DFT results

pristine (0001) facet of Co, ordered monolayer of the thiol C11H22S (R-SH → RS* + ½ H2, R = undec-10-enyl), molecules packed at 4.76 per nm², 1 to a cell; BEEF-vdW on rev-vdW-DF2 geometries (remark: not checked against measurements; uncertain by about 0.2 μB); m_spin(coated FM slab) − m_spin(uncoated FM slab) -0.5 μB per molecule
bare Ni(111), ordered monolayer of the thiol C11H24S (R-SH → RS* + ½ H2, R = undecyl), 3.85 molecules per nm², 1 per cell; BEEF-vdW on rev-vdW-DF2 geometries (remark: not checked against measurements; uncertain by about 0.2 μB); m_spin(coated FM slab) − m_spin(uncoated FM slab) -0.4 μB per molecule